Simulation summary

Crystal	Symmetry	System	Theory	Result
tetragonal ordered Ge0.25Si0.75	#115	yttrium on the germanium site (YGe), chemically ordered alloy	DD-RSH-CAM	distance from the Y atom to its nearest neighbour, Si (charge 0) 2.73 Å; displacement of the Y atom from the lattice site (charge 0) 0.93 Å; distance from the Y atom to its nearest neighbour, Si (charge -1) 2.76 Å; displacement of the Y atom from the lattice site (charge -1) 0.98 Å
zinc-blende Ge0.5Si0.5	-	yttrium on the germanium site (YGe)	DD-RSH-CAM	distance from the Y atom to its nearest neighbour, Si (charge +1) 2.71 Å; displacement of the Y atom from the lattice site (charge +1) 1.16 Å; distance from the Y atom to its nearest neighbour, Si (charge 0) 2.71 Å; displacement of the Y atom from the lattice site (charge 0) 1.12 Å; distance from the Y atom to its nearest neighbour, Si (charge -1) 2.73 Å; displacement of the Y atom from the lattice site (charge -1) 1.10 Å